Simulation summary

Cu in Fm-3m, ordered alloy with S on 1 of 16 Cu sites, neutral Cu15S cell of symmetry Im-3m, in tension along [110], other stresses relaxed by DFT-r2SCAN → separation of the copper–sulfur neighbours most extended by the load at 8.8% applied tensile strain 2.859 angstrom, separation of the copper–sulfur neighbours most extended by the load at 10% applied tensile strain 2.894 angstrom